First-principles data

| Compound | Symmetry | System | Theory | Remark | Result |
|---|---|---|---|---|---|
| α-AlF3(01-12) at its fivefold site | - | ligand transfer F* + SOCl2 → Cl* + SOFCl, which hands Cl to a top Al atom (originally bonded to 5 F), 1.92 nm² cell | rev-vdW-DF2//r²SCAN+rVV10 | not checked against measurements | energy of adsorption before the reaction step (negative if bound) -1.25 eV; reaction energy from the separated reactants to the adsorbed products, before desorption 0.08 eV |
| hafnon (hafnium orthosilicate) | - | Cu_i | HSE06 hybrid DFT | a lower state may be missing; the carriers may be the host's own; a further charge may be stable; this method missed its lab check | highest thermodynamically stable charge state 2 e; lower limit of the stable charge states -1 e |
| gas-phase dissociative ionization e⁻ + BH(tBu)2 → BH(tBu)⁺ (rearranged) + tBu + 2 e⁻ | - | - | CCSD(T)//ωB97X-D3(BJ) | not checked against measurements | thermodynamic energy threshold E_thr at 0 K 10.02 eV |
| cubic boron nitride | F-43m, cubic | decohesion between adjacent (100) planes | r2SCAN meta-GGA | this method missed its lab check; may depend on the slab's thickness; leaves out plastic flow and lattice trapping | ideally brittle (Griffith) mode I toughness, minimised over crack front orientation 2.89 MPa m^0.5; mode I critical stress intensity factor from the Griffith criterion, maximized over crack-front directions 2.91 MPa m^0.5 |
| Zn segregated to the coincidence interface between Ru(0001) and O-terminated alpha-quartz SiO2(0001) | - | substituting for Ru 0.8 Å from the interface plane, one solute atom per 0.82 nm², matched at 13:4 surface cells, rotated by 13.9°, SiO2 strained by -0.9% and -0.9% | r2SCAN meta-GGA | not checked against measurements; an idealized interface, with no sites tried inside the SiO2; may depend strongly on the coverage | solute segregation energy, referenced to a substitutional site in bulk Ru (negative values favour segregation) -1.01 eV |
| Ge(001)-(2×1):Cl | - | reaction SiH2Cl2(g) + Cl* → H* + SiHCl3(g) (exchange with a surface group; the two bonds swap partners) at a surface Sn atom next to Ge, in-plane supercell area 2.56 nm² | transition-state theory on ωB97M-V//r²SCAN+rVV10 with a CCSD(T) cluster correction | not checked against measurements | log rate (base 10, s⁻¹ per free site) with the gas at 1 Torr as the initial state, at 300 °C -9.9; log rate (base 10, s⁻¹ per free site) with the gas at 1 Torr as the initial state, at 400 °C -8.3; log rate (base 10, s⁻¹ per free site) with the gas at 1 Torr as the initial state, at 500 °C -7.0; base-10 logarithm of the rate constant (s⁻¹) at 300 °C, with the adsorbed state as the initial state -0.8; base-10 logarithm of the rate constant (s⁻¹) at 400 °C, with the adsorbed state as the initial state 1.1; base-10 logarithm of the rate constant (s⁻¹) at 500 °C, with the adsorbed state as the initial state 2.5 |
| alpha-arsenic(III) selenide | - | C_Se, 2-fold As-coordinated 4e site, d_avg = 2.41 Å, growth conditions minimizing the formation energy, μ_C = 0 eV and μ_Se = -0.23 eV with the elemental references set to zero | r²SCAN+rVV10 with HSE06 band edges | a lower state may be missing; not checked against measurements | E_form at the VBM (q = +2) 2.57 eV; E_form at the VBM (q = +1) 3.47 eV |
| hexagonal IrAl3 | P63/mmc, hexagonal | self-supporting film (orientation (10-10), thickness 0.83 nm), 7-layer slab, Al-terminated on both sides | RPBE on rescaled r²SCAN geometries | this method missed its lab check on elements' work functions | electron work function 4.09 eV |